Simulation summary

Formula & Case & Theory & Remark & Oxygen-17 quadrupolar coupling C_Q [MHz] \\
\hline
am-InGaZnO$_4$ & O atom (bonded to 1 In, 1 Ga and 2 Zn; 3.23 Å from the defect) at interstitial H (charge +1; as a hydroxyl; nearest metals Ga at 2.4 Å, Zn at 2.5 Å, Zn at 2.7 Å, Zn at 2.8 Å and Ga at 2.9 Å) & HSE06 on r2SCAN geometries & such values missed their lab check; a learned potential made the glass; includes a lasting rearrangement of the glass & -3.28 \\